Crystal & Space group & Theory & Remark & Result \\
\hline
AgBi2Se3Cl & P21/m, #11 & HSE06 + spin-orbit coupling & - & ni at 600 K 3.5e+16 cm^-3; ni at 900 K 1.1e+18 cm^-3 \\
Zr2NiRuSb2 & I-42d, #122 & HSE06 + spin-orbit coupling & - & ni at 600 K 2.3e+16 cm^-3; ni at 900 K 8.4e+17 cm^-3 \\
ordered CdTe0.875Se0.125 & F-43m, #216 & HSE06 + spin-orbit coupling & - & ni at 600 K 2.4e+14 cm^-3; ni at 900 K 1.8e+16 cm^-3 \\
wurtz-stannite Cu2HgSiS4 & - & r2SCAN + spin-orbit coupling & The undoped crystal's own electrons and holes change the coefficient by 10 μV/K or more up to 10¹⁸ per cm³ at 600 K and up to 10¹⁹ at 900 K, and the second set's often at heavier doping and lower temperature too. Those values, of which some even have their sign reversed, hang on the gap, and on giving electrons and holes the same relaxation time. r2SCAN usually makes a gap too narrow. HSE06 gives these bands a gap of 1.64 eV & ni at 600 K 3.4e+16 cm^-3; ni at 900 K 8.2e+17 cm^-3 \\
TlTbS2 & R-3m, #166 & r2SCAN + spin-orbit coupling & - & ni at 900 K 2.4e+15 cm^-3 \\
ordered ZnTe0.2Se0.8 & R3m, #160 & HSE06 + spin-orbit coupling & - & ni at 600 K 1.3e+14 cm^-3; ni at 900 K 9.9e+15 cm^-3 \\
CaY2Te4 & P2/m, #10 & HSE06 + spin-orbit coupling & - & ni at 600 K 4.3e+15 cm^-3; ni at 900 K 1.8e+17 cm^-3 \\
SiAs4Se8 & F-43m, #216 & HSE06 + spin-orbit coupling & - & ni at 600 K 5.4e+15 cm^-3; ni at 900 K 2.6e+17 cm^-3 \\
SrNbO2N & Ima2, #46 & r2SCAN + spin-orbit coupling & The undoped crystal's own electrons and holes change the coefficient by 10 μV/K or more up to 10¹⁹ per cm³ at 900 K, and the second set's often at heavier doping and lower temperature too. Those values hang on the gap, and on giving electrons and holes the same relaxation time. r2SCAN usually makes a gap too narrow. HSE06 gives these bands a gap of 1.37 eV & ni at 600 K 2.7e+16 cm^-3; ni at 900 K 8.2e+17 cm^-3 \\
CaSb4Te7 & P-3m1 & HSE06 + spin-orbit coupling & - & ni at 300 K 5.7e+16 cm^-3; ni at 600 K 1.3e+18 cm^-3; ni at 900 K 5.9e+18 cm^-3 \\
Al2GeTe4 & I-4, #82 & r2SCAN + spin-orbit coupling & The undoped crystal's own electrons and holes change the coefficient by 10 μV/K or more up to 10¹⁸ per cm³ at 600 K and up to 10¹⁹ at 900 K, and the second set's often at heavier doping and lower temperature too. Those values hang on the gap, and on giving electrons and holes the same relaxation time. r2SCAN usually makes a gap too narrow. HSE06 gives these bands a gap of 0.88 eV & ni at 300 K 2.7e+14 cm^-3; ni at 600 K 3e+17 cm^-3; ni at 900 K 4.1e+18 cm^-3 \\
Hg4TeS3 & Pmn21 & r2SCAN + spin-orbit coupling & The undoped crystal's own electrons and holes change the coefficient by 10 μV/K or more up to 10¹⁹ per cm³ at 300 K, up to 10²⁰ at 600 K and up to 10²⁰ at 900 K, and the second set's often at heavier doping and lower temperature too. Those values, of which some even have their sign reversed, hang on the gap, and on giving electrons and holes the same relaxation time. r2SCAN usually makes a gap too narrow & ni at 300 K 1.6e+18 cm^-3; ni at 600 K 5.6e+18 cm^-3; ni at 900 K 1.3e+19 cm^-3 \\
CdZn4Se4S & Imm2, #44 & r2SCAN + spin-orbit coupling & - & ni at 900 K 7.9e+14 cm^-3 \\
LiAsSe2 & Cc, #9 & r2SCAN + spin-orbit coupling & The undoped crystal's own electrons and holes change the coefficient by 10 μV/K or more up to 10¹⁹ per cm³ at 900 K, and the second set's often at heavier doping and lower temperature too. Those values, of which some even have their sign reversed, hang on the gap, and on giving electrons and holes the same relaxation time. r2SCAN usually makes a gap too narrow. HSE06 gives these bands a gap of 1.21 eV & ni at 600 K 2.5e+16 cm^-3; ni at 900 K 9.3e+17 cm^-3 \\
Cu3VTe3S & R3m, #160 & r2SCAN + spin-orbit coupling & The undoped crystal's own electrons and holes change the coefficient by 10 μV/K or more up to 10¹⁸ per cm³ at 600 K and up to 10¹⁹ at 900 K, and the second set's often at heavier doping and lower temperature too. Those values hang on the gap, and on giving electrons and holes the same relaxation time. r2SCAN usually makes a gap too narrow. HSE06 gives these bands a gap of 0.99 eV & ni at 300 K 9.4e+14 cm^-3; ni at 600 K 7e+17 cm^-3; ni at 900 K 9e+18 cm^-3 \\
ordered Cd0.75Zn0.25O & Pmn21, #31 & HSE06 + spin-orbit coupling & - & ni at 900 K 2e+16 cm^-3 \\
C11b WSi2 & - & r2SCAN + spin-orbit coupling & The undoped crystal's own electrons and holes change the coefficient by 10 μV/K or more up to 10²⁰ per cm³ at 300 K, up to 10²¹ at 600 K and up to 10²¹ at 900 K, and the second set's often at heavier doping and lower temperature too. Those values, of which some even have their sign reversed, hang on the overlap, and on giving electrons and holes the same relaxation time. HSE06 gives these bands no gap & ni at 300 K 8.9e+20 cm^-3; ni at 600 K 9.1e+20 cm^-3; ni at 900 K 9.4e+20 cm^-3 \\
Ca2Ir2Si & C2/c, #15 & r2SCAN + spin-orbit coupling & The undoped crystal's own electrons and holes change the coefficient by 10 μV/K or more up to 10²¹ per cm³ at 300 K, up to 10²¹ at 600 K and up to 10²¹ at 900 K, and the second set's often at heavier doping and lower temperature too. Those values, of which some even have their sign reversed, hang on the overlap, and on giving electrons and holes the same relaxation time. HSE06 gives these bands no gap & ni at 300 K 8.1e+20 cm^-3; ni at 600 K 8.8e+20 cm^-3; ni at 900 K 1e+21 cm^-3 \\
ZrIrBi & F-43m, #216 & HSE06 + spin-orbit coupling & - & ni at 600 K 9.9e+15 cm^-3; ni at 900 K 2.6e+17 cm^-3 \\
Mg2ZnN2 & C2/m, #12 & r2SCAN + spin-orbit coupling & The undoped crystal's own electrons and holes change the coefficient by 10 μV/K or more up to 10¹⁹ per cm³ at 900 K, and the second set's often at heavier doping and lower temperature too. Those values hang on the gap, and on giving electrons and holes the same relaxation time. r2SCAN usually makes a gap too narrow. HSE06 gives these bands a gap of 1.71 eV & ni at 600 K 4.6e+15 cm^-3; ni at 900 K 2.5e+17 cm^-3 \\
ZnGaAlTe2Se2 & P1, #1 & r2SCAN + spin-orbit coupling & - & ni at 900 K 1e+15 cm^-3 \\
LaSc3S6 & P21/m, #11 & r2SCAN + spin-orbit coupling & The undoped crystal's own electrons and holes change the coefficient by 10 μV/K or more up to 10¹⁸ per cm³ at 900 K, and the second set's often at heavier doping and lower temperature too. Those values hang on the gap, and on giving electrons and holes the same relaxation time. r2SCAN usually makes a gap too narrow. HSE06 gives these bands a gap of 1.45 eV & ni at 600 K 4.9e+15 cm^-3; ni at 900 K 2.1e+17 cm^-3 \\
NbAs2 & C2/m, #12 & r2SCAN + spin-orbit coupling & The undoped crystal's own electrons and holes change the coefficient by 10 μV/K or more up to 10²⁰ per cm³ at 300 K, up to 10²¹ at 600 K and up to 10²¹ at 900 K, and the second set's often at heavier doping and lower temperature too. Those values, of which some even have their sign reversed, hang on the overlap, and on giving electrons and holes the same relaxation time. r2SCAN can close a real gap. HSE06 gives these bands no gap & ni at 300 K 9.9e+19 cm^-3; ni at 600 K 1.6e+20 cm^-3; ni at 900 K 2.5e+20 cm^-3 \\
Ag2SnTeSe2 & Cmc21, #36 & HSE06 + spin-orbit coupling & - & ni at 600 K 2.5e+16 cm^-3; ni at 900 K 4.1e+17 cm^-3 \\
AgGaTeSe & Cc & r2SCAN + spin-orbit coupling & The undoped crystal's own electrons and holes change the coefficient by 10 μV/K or more up to 10¹⁸ per cm³ at 900 K, and the second set's often at heavier doping and lower temperature too. Those values hang on the gap, and on giving electrons and holes the same relaxation time. r2SCAN usually makes a gap too narrow. HSE06 gives these bands a gap of 1.20 eV & ni at 600 K 8.3e+15 cm^-3; ni at 900 K 2e+17 cm^-3 \\
ordered Mg0.2Cd0.8O & I-4, #82 & HSE06 + spin-orbit coupling & - & ni at 900 K 4.2e+15 cm^-3 \\
LaYZn2As2O2 & P4mm, #99 & r2SCAN + spin-orbit coupling & The undoped crystal's own electrons and holes change the coefficient by 10 μV/K or more up to 10¹⁸ per cm³ at 900 K, and the second set's often at heavier doping and lower temperature too. Those values hang on the gap, and on giving electrons and holes the same relaxation time. r2SCAN usually makes a gap too narrow. HSE06 gives these bands a gap of 1.48 eV & ni at 600 K 1.2e+15 cm^-3; ni at 900 K 8.3e+16 cm^-3 \\
CrP2 & C2/m, #12 & r2SCAN + spin-orbit coupling & The undoped crystal's own electrons and holes change the coefficient by 10 μV/K or more up to 10²¹ per cm³ at 300 K, up to 10²¹ at 600 K and up to 10²¹ at 900 K, and the second set's often at heavier doping and lower temperature too. Those values hang on the overlap, and on giving electrons and holes the same relaxation time. r2SCAN can close a real gap. HSE06 gives these bands no gap & ni at 300 K 1.6e+21 cm^-3; ni at 600 K 1.7e+21 cm^-3; ni at 900 K 1.8e+21 cm^-3 \\